DFT results

## Pt2 Si1 Y1 (space group Cmcm)
r2SCAN meta-GGA results
V/N: 17.3 Å³ per atom

## B2 Cu1 O6 Pb2 (space group C2/m)
r2SCAN+rVV10 results
V/N: 12.3 Å³ per atom

## Li1 Mn1 O5 V1 (space group P-6)
r2SCAN+U results
V/N: 12.6 Å³ per atom

## Cl4 F2 Rb2 U1 (space group C2/m)
r2SCAN+U results
V/N: 29.4 Å³ per atom